Computed values

Compound, Space group, Case, Method, Remark, Result
4H-SiC, -, "Sr at the C position, on the 2a site with 4 Si neighbours at a mean 1.89 Å", DD-RSH-CAM, a lower state may be missing, emission width at 300 K (electron capture at charge +3) 0.33 eV
ZrO2, Pca2_1, W at the Zr position, HSE06 hybrid DFT, -, emission width at 300 K (hole capture at charge +1) 0.67 eV